## the reaction CH2N* → CH2* + N* on Mo(321)
harmonic transition-state theory on rev-vdW-DF2 results
remark: this method missed its lab check on barriers
base-10 logarithm of the forward reaction rate constant in s⁻¹ at 200 °C: 6.9
base-10 logarithm of the forward reaction rate constant in s⁻¹ at 300 °C: 8.0
base-10 logarithm of the forward reaction rate constant in s⁻¹ at 400 °C: 8.8
log10 of the site-normalized backward rate constant in s⁻¹ at unit coverages, 300 °C: 5.1

## Ru(CO)3* dissociation into Ru(CO)2* and CO* on Ru(0001)
harmonic transition-state theory on rev-vdW-DF2 results
remark: this method missed its lab check on barriers; only an estimate, as no saddle converged
base-10 logarithm of the forward reaction rate constant in s⁻¹ at 200 °C: 11.0
base-10 logarithm of the forward reaction rate constant in s⁻¹ at 300 °C: 11.3
base-10 logarithm of the forward reaction rate constant in s⁻¹ at 400 °C: 11.6
log10 of the site-normalized backward rate constant in s⁻¹ at unit coverages, 300 °C: 10.1